BeCa3N2O (space group P4/mmm) / SevenNet-0 (machine-learned potential) / G_H 38.04 GPa / Hill Young's modulus E_H 99.49 GPa / elastic modulus C11 151.3 GPa / elastic modulus C12 40.43 GPa / elastic modulus C13 53.81 GPa / elastic modulus C33 182.8 GPa
AlGaO8Ta2 (space group Cm) / PET-MAD-S 1.6 (machine-learned potential) / G_H 76.99 GPa / Hill Young's modulus E_H 203.7 GPa / VRH Poisson's ratio 0.323 / v_L (polycrystal) 6.618 km/s / v_t (polycrystal) 3.386 km/s / elastic Debye temperature θ_D 492.1 K
Ba2MgPd (space group R3m) / MACE-MPA-0 (machine-learned potential) / G_H 4.86 GPa / Hill Young's modulus E_H 13.02 GPa / elastic modulus C11 26.31 GPa / elastic modulus C12 19.77 GPa / elastic modulus C13 4.87 GPa / elastic modulus C33 18.71 GPa
MgCdZn3SSe4 (space group Cm) / MACE-MPA-0 (machine-learned potential) / G_H 21.03 GPa / Hill Young's modulus E_H 55.51 GPa / highest phonon frequency at q = 0 for the cell used in the calculation 293.6 1/cm / energy relative to the composition-weighted average of Mg2Zn3SSe4 and Cd2Zn3SSe4 in their Cm forms 5.101 meV atom⁻¹ / VRH Poisson's ratio 0.320 / v_L (polycrystal) 4.179 km/s
O6Rb4SSe (space group P3m1) / SevenNet-0 (machine-learned potential) / G_H 4.80 GPa / Hill Young's modulus E_H 13.26 GPa / elastic modulus C11 39.22 GPa / elastic modulus C12 16.28 GPa / elastic modulus C13 11.67 GPa / elastic modulus C33 21.25 GPa
GeNiZr (space group P-62m) / MACE-MPA-0 (machine-learned potential) / G_H 77.08 GPa / Hill Young's modulus E_H 198.1 GPa / elastic modulus C11 221.8 GPa / elastic modulus C12 103.5 GPa / elastic modulus C13 123.7 GPa / elastic modulus C33 241.2 GPa
Hg5Se2Te3 (space group I-4m2) / PET-OMAD-S (machine-learned potential) / G_H 12.33 GPa / Hill Young's modulus E_H 33.83 GPa / elastic modulus C11 66.95 GPa / elastic modulus C12 26.17 GPa / elastic modulus C13 39.52 GPa / elastic modulus C33 51.81 GPa
Rb2SrCdCl6 (space group Fm-3m) / optB88-vdW / G_H 11.18 GPa / Hill Young's modulus E_H 29.69 GPa / elastic modulus C11 58.82 GPa / elastic modulus C12 13.64 GPa / elastic modulus C44 6.69 GPa
stannite CdCu2SiTe4 / PET-OMAD-S (machine-learned potential) / G_H 19.89 GPa / Hill Young's modulus E_H 53.06 GPa / elastic modulus C11 70.83 GPa / elastic modulus C12 44.60 GPa / elastic modulus C13 45.63 GPa / elastic modulus C33 65.96 GPa
In2RuZr6 (space group P-62m) / SevenNet-l3i5 (machine-learned potential) / G_H 12.14 GPa / Hill Young's modulus E_H 34.88 GPa / elastic modulus C11 107.1 GPa / elastic modulus C12 94.69 GPa / elastic modulus C13 83.05 GPa / elastic modulus C33 101.1 GPa
AsMgPSi (space group I212121) / PET-MAD-S 1.6 (machine-learned potential) / G_H 33.87 GPa / Hill Young's modulus E_H 86.80 GPa / VRH Poisson's ratio 0.281 / v_L (polycrystal) 6.127 km/s / v_t (polycrystal) 3.380 km/s / elastic Debye temperature θ_D 399.2 K
HfTaSi2C4 (space group P3m1) / MACE-MPA-0 (machine-learned potential) / G_H 44.92 GPa / Hill Young's modulus E_H 124.0 GPa / elastic modulus C11 279.0 GPa / elastic modulus C12 120.2 GPa / elastic modulus C13 109.2 GPa / elastic modulus C33 311.3 GPa
AsIn3P2 (space group Imm2) / PET-MAD-S 1.6 (machine-learned potential) / G_H 27.72 GPa / Hill Young's modulus E_H 72.29 GPa / VRH Poisson's ratio 0.304 / hardness (Vickers, empirical estimate) 4.185 GPa / v_L (polycrystal) 4.433 km/s / v_t (polycrystal) 2.352 km/s
Rb2K2AuICl2 (space group P2/m) / PBEsol / G_H 6.95 GPa / Hill Young's modulus E_H 17.91 GPa / highest phonon frequency at q = 0 for the cell used in the calculation 134.7 1/cm / energy relative to the composition-weighted average of Rb4AuICl2 and K4AuICl2 in their P2/m forms 8.853 meV atom⁻¹ / VRH Poisson's ratio 0.288 / v_L (polycrystal) 2.560 km/s
Ba2InO6Ru (space group Fm-3m) / MACE-MPA-0 (machine-learned potential) (remark: not the ground state) / G_H 69.20 GPa / Hill Young's modulus E_H 176.5 GPa / elastic modulus C11 222.7 GPa / elastic modulus C12 84.75 GPa / elastic modulus C44 69.35 GPa / VRH Poisson's ratio 0.275
rock-salt AgBr (space group Fm-3m) / LDA / G_H 12.50 GPa / Hill Young's modulus E_H 35.20 GPa / elastic modulus C11 97.62 GPa / elastic modulus C12 46.77 GPa / elastic modulus C44 7.44 GPa / VRH Poisson's ratio 0.408 [experimental value: shear modulus 8.8 GPa, Young's modulus 25.3 GPa, C11 56.3 GPa (cubic, single crystal, 298 K), C12 33 GPa (rock-salt, single crystal, 300 K), C44 7.2 GPa (bromyrite, single crystal, 299 K), Poisson's ratio 0.399]